formula, symmetry, system, functional, result
Nb3Au2, "I4/mmm, #139", -, r2SCAN+SOC, DOS near E_F (about ±0.4 eV) 0.632 states/eV per atom
Ni9Ga3B2C, P-3m1, -, hybrid DFT (HSE06), calculated electronic band gap 0.0 eV
ordered Mg0.5Zn0.5O, "Pmc2_1, #26", "nitrogen substitutional on oxygen (N_O) (next to 3 Mg and 1 Zn), 1-in-16 replacement", r2SCAN+D3(BJ), net μ_spin per cell 1 Bohr magnetons; largest local magnetic moment (spin contribution) 0.612 Bohr magnetons
Ti5Ru6As(001) surface, "Immm, #71", film 12.9 angstroms in thickness, DFT (PBEsol), DOS near E_F (about ±0.2 eV) 0.652 states/eV per atom